Simulation summary

formula & case & functional & remark & result \\
\hline
amorphous Ga2O3 & O atom (neighbours Ga at 1.82 Å (which has 4 O), Ga at 1.98 Å (5 O), Ga at 2.00 Å (5 O)), defect-free, quenched sample 4, 1 eV broadening, energy scale calibrated to ZnO's measured peak & r2SCAN with half a core hole & such values missed their lab check; a learned potential made the glass & oxygen K-edge XAS onset (0.25 Mb cross-section threshold) 532.25 eV; O K-edge XAS centroid (528–548 eV) 539.44 eV; location of the 1st of 3 maxima in the O K-edge absorption cross-section 534.1 eV; O K-edge photoabsorption peak location (no. 2 of 3) 536.9 eV; O K-edge XAS peak energy E$_{peak}$ (3rd of 3) 540.9 eV \\
amorphous In-Ga-Zn-O (In:Ga:Zn = 1:1:4) & O atom (neighbours Ga at 1.87 Å (which has 4 O), Ga at 2.01 Å (5 O), Zn at 2.06 Å (4 O), Zn at 2.08 Å (4 O)), quenched structure 2, no defects, broadening of 1 eV, energy axis shifted so the ZnO peak matches experiment & LAK with a full core hole on r2SCAN geometries & such values missed their lab check; a learned potential made the glass & oxygen K-edge XAS onset (0.25 Mb cross-section threshold) 533.05 eV; O K-edge XAS centroid (528–548 eV) 538.47 eV; location of the 1st of 2 maxima in the O K-edge absorption cross-section 535.4 eV; O K-edge photoabsorption peak location (no. 2 of 2) 537.0 eV \\
a-InZnO (In:Zn = 1:3) & O atom (neighbours Zn at 1.94 Å (which has 4 O), Zn at 1.96 Å (3 O), Zn at 2.16 Å (5 O), In at 2.27 Å (6 O); 2.52 Å from the defect) at an O vacancy (charge +2; the missing O was bonded to 1 In and 3 Zn; nearest metals Zn at 2.1 Å, In at 2.2 Å, Zn at 2.3 Å, Zn at 2.4 Å and In at 3.4 Å), spectrum broadened by 1 eV, photon energies calibrated using the experimental ZnO peak & LAK with a full core hole on r2SCAN geometries & such values missed their lab check; a learned potential made the glass; includes a lasting rearrangement of the glass & oxygen K-edge XAS onset (0.25 Mb cross-section threshold) 531.46 eV; O K-edge XAS centroid (528–548 eV) 538.34 eV; location of the 1st of 4 maxima in the O K-edge absorption cross-section 533.6 eV; O K-edge photoabsorption peak location (no. 2 of 4) 536.9 eV; O K-edge XAS peak energy E$_{peak}$ (3rd of 4) 538.8 eV; location of the 4th of 4 maxima in the O K-edge absorption cross-section 545.8 eV \\
amorphous In-Ga-Zn-O (In:Ga:Zn = 3:1:1) & O atom (neighbours In at 2.10 Å (which has 5 O), In at 2.12 Å (6 O), In at 2.12 Å (5 O); 2.23 Å from the defect) at an O vacancy (charge +2; the missing O was bonded to 3 In; nearest metals In at 2.2 Å, In at 2.2 Å, In at 2.7 Å, In at 3.4 Å and In at 3.6 Å), spectrum broadened by 1 eV, photon energies calibrated using the experimental ZnO peak & r2SCAN with a full core hole & such values missed their lab check; a learned potential made the glass; includes a lasting rearrangement of the glass & oxygen K-edge XAS onset (0.25 Mb cross-section threshold) 531.46 eV; O K-edge XAS centroid (528–548 eV) 538.06 eV; location of the 1st of 3 maxima in the O K-edge absorption cross-section 532.9 eV; O K-edge photoabsorption peak location (no. 2 of 3) 536.2 eV; O K-edge XAS peak energy E$_{peak}$ (3rd of 3) 539.7 eV \\
glassy InGaZnO$_4$ & mean spectrum of 8 random O atoms, quenched structure 5, no defects, broadening of 1 eV, energy axis shifted so the ZnO peak matches experiment & r2SCAN with half a core hole & such values missed their lab check; a learned potential made the glass & oxygen K-edge XAS onset (0.25 Mb cross-section threshold) 532.07 eV; O K-edge XAS centroid (528–548 eV) 538.85 eV; location of the 1st of 2 maxima in the O K-edge absorption cross-section 535.1 eV; O K-edge photoabsorption peak location (no. 2 of 2) 538.6 eV \\
amorphous In-Zn oxide (In:Zn = 1:1) & O atom (neighbours Zn at 1.92 Å (which has 4 O), Zn at 2.02 Å (4 O), Zn at 2.07 Å (4 O), In at 2.16 Å (5 O)), defect-free, quenched sample 1, 1 eV broadening, energy scale calibrated to ZnO's measured peak & r2SCAN with half a core hole & such values missed their lab check; a learned potential made the glass & oxygen K-edge XAS onset (0.25 Mb cross-section threshold) 531.93 eV; O K-edge XAS centroid (528–548 eV) 538.48 eV; location of the 1st of 2 maxima in the O K-edge absorption cross-section 535.2 eV; O K-edge photoabsorption peak location (no. 2 of 2) 539.4 eV \\
amorphous In-Ga-Zn-O (In:Ga:Zn = 5:1:3) & O atom (neighbours Ga at 1.89 Å (which has 4 O), Zn at 2.02 Å (4 O), In at 2.24 Å (6 O), In at 2.42 Å (5 O); 2.7 Å from the defect) at an O vacancy (charge 0; the missing O was bonded to 4 In; nearest metals In at 1.7 Å, In at 1.9 Å, In at 2.1 Å, In at 2.6 Å and Zn at 3.2 Å), spectrum broadened by 1 eV, photon energies calibrated using the experimental ZnO peak & r2SCAN with a full core hole & such values missed their lab check; a learned potential made the glass; it may ionize in a larger cell & oxygen K-edge XAS onset (0.25 Mb cross-section threshold) 532.00 eV; O K-edge XAS centroid (528–548 eV) 538.32 eV; location of the 1st of 2 maxima in the O K-edge absorption cross-section 533.8 eV; O K-edge photoabsorption peak location (no. 2 of 2) 536.7 eV \\
amorphous In-Ga-Zn-O (In:Ga:Zn = 1:3:2) & O atom (neighbours Ga at 1.82 Å (which has 4 O), Zn at 1.87 Å (4 O), Ga at 1.88 Å (3 O); 3.06 Å from the defect) at an O vacancy (charge 0; the missing O was bonded to 3 Ga; nearest metals Ga at 1.4 Å, Ga at 1.7 Å, Ga at 1.9 Å, Zn at 3.5 Å and Zn at 3.5 Å), spectrum broadened by 1 eV, photon energies calibrated using the experimental ZnO peak & LAK with a full core hole on r2SCAN geometries & such values missed their lab check; a learned potential made the glass & oxygen K-edge XAS onset (0.25 Mb cross-section threshold) 532.43 eV; O K-edge XAS centroid (528–548 eV) 538.81 eV; location of the 1st of 2 maxima in the O K-edge absorption cross-section 535.0 eV; O K-edge photoabsorption peak location (no. 2 of 2) 537.2 eV \\
glassy In$_2$O$_3$ & O atom (neighbours In at 2.13 Å (which has 5 O), In at 2.15 Å (6 O), In at 2.23 Å (6 O), In at 2.35 Å (6 O)), quenched structure 1, no defects, broadening of 1 eV, energy axis shifted so the ZnO peak matches experiment & r2SCAN with half a core hole & such values missed their lab check; a learned potential made the glass & oxygen K-edge XAS onset (0.25 Mb cross-section threshold) 531.38 eV; O K-edge XAS centroid (528–548 eV) 538.17 eV; location of the 1st of 2 maxima in the O K-edge absorption cross-section 533.7 eV; O K-edge photoabsorption peak location (no. 2 of 2) 536.5 eV \\
amorphous In-Ga-Zn oxide (In:Ga:Zn = 1:2:1) & O atom (neighbours Ga at 1.84 Å (which has 4 O), Ga at 1.93 Å (5 O), In at 2.10 Å (5 O), Zn at 2.30 Å (5 O)), defect-free, quenched sample 1, 1 eV broadening, energy scale calibrated to ZnO's measured peak & LAK with a full core hole on r2SCAN geometries & such values missed their lab check; a learned potential made the glass & oxygen K-edge XAS onset (0.25 Mb cross-section threshold) 532.74 eV; O K-edge XAS centroid (528–548 eV) 538.72 eV; location of the 1st of 2 maxima in the O K-edge absorption cross-section 534.8 eV; O K-edge photoabsorption peak location (no. 2 of 2) 537.4 eV \\
amorphous In-Ga-Zn-O (In:Ga:Zn = 2:1:1) & O atom (neighbours Ga at 1.84 Å (which has 3 O), In at 2.13 Å (6 O), In at 2.15 Å (6 O); 3.07 Å from the defect) at an O vacancy (charge 0; the missing O was bonded to 1 In, 1 Ga and 1 Zn; nearest metals Zn at 1.5 Å, Ga at 1.7 Å, In at 2.1 Å, Ga at 2.9 Å and Zn at 3.5 Å), spectrum broadened by 1 eV, photon energies calibrated using the experimental ZnO peak & LAK with a full core hole on r2SCAN geometries & such values missed their lab check; a learned potential made the glass & oxygen K-edge XAS onset (0.25 Mb cross-section threshold) 531.48 eV; O K-edge XAS centroid (528–548 eV) 538.70 eV; location of the 1st of 4 maxima in the O K-edge absorption cross-section 533.1 eV; O K-edge photoabsorption peak location (no. 2 of 4) 536.1 eV; O K-edge XAS peak energy E$_{peak}$ (3rd of 4) 538.9 eV; location of the 4th of 4 maxima in the O K-edge absorption cross-section 545.4 eV \\
amorphous In-Ga-Zn-O (In:Ga:Zn = 4:2:3) & O atom (neighbours Zn at 2.04 Å (which has 4 O), In at 2.16 Å (5 O), In at 2.25 Å (5 O), In at 2.27 Å (6 O); 2.88 Å from the defect) at an O vacancy (charge 0; the missing O was bonded to 2 In and 2 Ga; nearest metals Ga at 1.5 Å, Ga at 1.9 Å, In at 2.4 Å, In at 2.5 Å and Zn at 3.5 Å), spectrum broadened by 1 eV, photon energies calibrated using the experimental ZnO peak & r2SCAN with half a core hole & such values missed their lab check; a learned potential made the glass; it may ionize in a larger cell & oxygen K-edge XAS onset (0.25 Mb cross-section threshold) 531.27 eV; O K-edge XAS centroid (528–548 eV) 538.02 eV; location of the 1st of 2 maxima in the O K-edge absorption cross-section 533.1 eV; O K-edge photoabsorption peak location (no. 2 of 2) 536.2 eV \\
amorphous In-Ga-Zn-O (In:Ga:Zn = 10:1:1) & O atom (neighbours Ga at 1.87 Å (which has 4 O), In at 2.11 Å (5 O), In at 2.22 Å (5 O)), quenched structure 1, no defects, broadening of 1 eV, energy axis shifted so the ZnO peak matches experiment & LAK with a full core hole on r2SCAN geometries & such values missed their lab check; a learned potential made the glass & oxygen K-edge XAS onset (0.25 Mb cross-section threshold) 531.53 eV; O K-edge XAS centroid (528–548 eV) 538.09 eV; location of the 1st of 3 maxima in the O K-edge absorption cross-section 532.8 eV; O K-edge photoabsorption peak location (no. 2 of 3) 535.2 eV; O K-edge XAS peak energy E$_{peak}$ (3rd of 3) 540.3 eV \\
amorphous In-Ga-Zn-O (In:Ga:Zn = 4:1:1) & O atom (neighbours Zn at 1.98 Å (which has 5 O), In at 2.13 Å (4 O), In at 2.16 Å (6 O), In at 2.22 Å (6 O); 2.96 Å from the defect) at an O vacancy (charge 0; the missing O was bonded to 2 In, 1 Ga and 1 Zn; nearest metals Ga at 1.3 Å, In at 2.0 Å, In at 2.4 Å, Zn at 2.5 Å and In at 3.5 Å), spectrum broadened by 1 eV, photon energies calibrated using the experimental ZnO peak & r2SCAN with a full core hole & such values missed their lab check; a learned potential made the glass & oxygen K-edge XAS onset (0.25 Mb cross-section threshold) 531.40 eV; O K-edge XAS centroid (528–548 eV) 538.60 eV; location of the 1st of 6 maxima in the O K-edge absorption cross-section 533.5 eV; O K-edge photoabsorption peak location (no. 2 of 6) 535.6 eV; O K-edge XAS peak energy E$_{peak}$ (3rd of 6) 537.6 eV; location of the 4th of 6 maxima in the O K-edge absorption cross-section 539.4 eV \\
a-InGaO (In:Ga = 1:1) & O atom (neighbours Ga at 1.85 Å (which has 4 O), Ga at 1.91 Å (4 O), Ga at 1.91 Å (4 O)), quenched structure 2, no defects, broadening of 1 eV, energy axis shifted so the ZnO peak matches experiment & LAK with a full core hole on r2SCAN geometries & such values missed their lab check; a learned potential made the glass & oxygen K-edge XAS onset (0.25 Mb cross-section threshold) 533.11 eV; O K-edge XAS centroid (528–548 eV) 538.66 eV; location of the 1st of 3 maxima in the O K-edge absorption cross-section 535.1 eV; O K-edge photoabsorption peak location (no. 2 of 3) 541.3 eV; O K-edge XAS peak energy E$_{peak}$ (3rd of 3) 545.0 eV \\
amorphous In-Ga-Zn-O (In:Ga:Zn = 1:3:6) & O atom (neighbours Zn at 1.91 Å (which has 4 O), Zn at 1.98 Å (4 O), Zn at 1.99 Å (4 O), Zn at 2.08 Å (5 O)), quenched structure 1, no defects, broadening of 1 eV, energy axis shifted so the ZnO peak matches experiment & r2SCAN with a full core hole & such values missed their lab check; a learned potential made the glass & oxygen K-edge XAS onset (0.25 Mb cross-section threshold) 532.00 eV; O K-edge XAS centroid (528–548 eV) 538.43 eV; O K-edge NEXAFS peak energy (sole peak) 536.0 eV \\
a-InGaO (In:Ga = 3:1) & O atom (of a hydroxyl; neighbours Ga at 1.91 Å (which has 5 O), Ga at 1.95 Å (5 O); H at 0.978 Å; 0.98 Å from the defect) at interstitial H (charge +1; as a hydroxyl; nearest metals Ga at 2.4 Å, In at 2.5 Å, Ga at 2.5 Å, In at 2.6 Å and In at 3.3 Å), spectrum broadened by 1 eV, photon energies calibrated using the experimental ZnO peak & LAK with a full core hole on r2SCAN geometries & such values missed their lab check; a learned potential made the glass & oxygen K-edge XAS onset (0.25 Mb cross-section threshold) 534.25 eV; O K-edge XAS centroid (528–548 eV) 539.99 eV; location of the 1st of 3 maxima in the O K-edge absorption cross-section 536.4 eV; O K-edge photoabsorption peak location (no. 2 of 3) 539.6 eV; O K-edge XAS peak energy E$_{peak}$ (3rd of 3) 547.2 eV \\
amorphous In-Ga-Zn-O (In:Ga:Zn = 5:1:6) & O atom (neighbours Zn at 1.97 Å (which has 5 O), In at 2.04 Å (6 O), In at 2.15 Å (5 O), Zn at 2.41 Å (5 O)), quenched structure 4, no defects, broadening of 1 eV, energy axis shifted so the ZnO peak matches experiment & LAK with a full core hole on r2SCAN geometries & such values missed their lab check; a learned potential made the glass & oxygen K-edge XAS onset (0.25 Mb cross-section threshold) 531.15 eV; O K-edge XAS centroid (528–548 eV) 538.31 eV; location of the 1st of 4 maxima in the O K-edge absorption cross-section 532.8 eV; O K-edge photoabsorption peak location (no. 2 of 4) 535.2 eV; O K-edge XAS peak energy E$_{peak}$ (3rd of 4) 541.2 eV; location of the 4th of 4 maxima in the O K-edge absorption cross-section 544.0 eV \\
amorphous In-Ga-Zn-O (In:Ga:Zn = 2:1:2) & mean spectrum of 8 random O atoms, quenched structure 1, no defects, broadening of 1 eV, energy axis shifted so the ZnO peak matches experiment & LAK with a full core hole on r2SCAN geometries & such values missed their lab check; a learned potential made the glass & oxygen K-edge XAS onset (0.25 Mb cross-section threshold) 531.77 eV; O K-edge XAS centroid (528–548 eV) 538.49 eV; O K-edge NEXAFS peak energy (sole peak) 534.4 eV \\
amorphous In-Ga-Zn-O (In:Ga:Zn = 2:2:1) & O atom (of a hydroxyl; neighbours Zn at 1.99 Å (which has 4 O), In at 2.17 Å (5 O), In at 2.59 Å (6 O); H at 1.010 Å; 1.01 Å from the defect) at interstitial H (charge +1; as a hydroxyl; nearest metals Zn at 2.4 Å, In at 2.6 Å, In at 2.7 Å, Zn at 2.8 Å and Ga at 2.9 Å), spectrum broadened by 1 eV, photon energies calibrated using the experimental ZnO peak & r2SCAN with half a core hole & such values missed their lab check; a learned potential made the glass & oxygen K-edge XAS onset (0.25 Mb cross-section threshold) 532.64 eV; O K-edge XAS centroid (528–548 eV) 540.00 eV; location of the 1st of 2 maxima in the O K-edge absorption cross-section 534.2 eV; O K-edge photoabsorption peak location (no. 2 of 2) 540.9 eV \\